Computed values

[r²SCAN+rVV10] Sr adatom on a free-standing InSe monolayer containing a single top-layer Se vacancy, adsorption geometry, approach from the underside: Sr magnetic moment (Hirshfeld) = 0.00 Bohr magnetons, total magnetic moment = 0.0 Bohr magnetons